{"formula": "orthorhombic YSc2AlN4", "sg": "Cmmm", "case": "ε_biax = +1.2% in the (010) plane", "xc": "DFT-r2SCAN", "energy relative to the unstrained cell [meV/atom]": 3.248, "mean in-plane stress, positive in tension [GPa]": 3.862}
{"formula": "cubic CsLuRuH6", "sg": "F-43m", "xc": "DFT-r2SCAN", "hole mass (harmonic mean over directions) [m_e]": 3.108}
{"formula": "hexagonal Hf5TiS6", "sg": "P-62m", "case": "(0001) plane strained biaxially by +2%, remaining dimensions unchanged", "xc": "DFT-HSE06", "lowest optical phonon at the zone centre (negative if imaginary) [cm⁻¹]": 123.5}
{"formula": "chalcopyrite zinc tin phosphide", "sg": "I-42d", "case": "ε_biax = +1.6% in the (100) plane", "xc": "DFT-r2SCAN", "lattice constant c [Å]": 11.51, "density [g/cm³]": 4.447, "mean distance to the nearest neighbour [Å]": 2.429, "shortest distance from Sn to its first shell of neighbours [Å]": 2.533, "longest distance from Sn to its first shell of neighbours [Å]": 2.534, "strain normal to the (100) plane [%]": -1.564, "measured": "unstrained ZnSnP2 (chalcopyrite, I-42d): a = 5.65, c = 11.3 Å (298 K), density = 4.53 g/cm³ (from lattice constants)"}
{"formula": "rhombohedral potassium hexafluoroiodate (KIF6)", "sg": "R-3", "xc": "DFT-PBEsol", "bulk modulus [GPa]": 12}
{"formula": "Al2Si2O7", "sg": "C2/m", "xc": "DFT (LDA)", "mean electron mass [m_e]": 0.43}
{"formula": "orthorhombic Y2Zn2NiPtGe4", "sg": "C222", "xc": "PET-OMat-S (machine-learned potential)", "transverse speed of sound in a polycrystal [km/s]": 2.234, "elastic Debye temperature [K]": 285.7}
{"formula": "monoclinic Y4O4I3Br", "sg": "Cm", "xc": "BEEF-vdW", "energy of formation [eV/atom]": -2.93}